Crystal; Symmetry; Functional; VRH shear modulus G [GPa]; VRH-averaged elastic modulus E [GPa]; Second-order elastic constant C11 [GPa]; Second-order elastic constant C12 [GPa]; Second-order elastic constant C13 [GPa]; Second-order elastic constant C33 [GPa]
ZnW2C; R-3m; PET-OMAD-S (machine-learned potential); 64.98; 176.9; 295.4; 145.4; 170.7; 358.9
Au2ScO4; I4_1/a; SevenNet-l3i5 (machine-learned potential); 46.81; 127.4; 242.2; 119.1; 110.1; 216.8